Simulation summary

compound	symmetry	case	method	result
LuZnGa3	I4mm, No. 107	-	PET-OMAD-S (machine-learned potential)	min. optical phonon freq. at Γ (imag. as negative) 37.56 cm^-1
In2GaP2As	Cm, No. 8	-	DFT (PBEsol)	bulk elastic modulus 67 GPa
Pd2Cd5Au	Cmmm	-	r2SCAN+SOC	ΔHf -0.28 eV/atom
LiNbO2	P63/mmc	-1% uniaxial strain along [11-20]	AM05	average ε∞ 8.473; n∞ (orientational average) 2.911